crystal, symmetry, case, functional, HSE06 bandgap (35% HF exchange) [eV]
Ca₂Bi₂O₇, Fd-3m, share: 35, HSE06 with 35% exact exchange, 0.00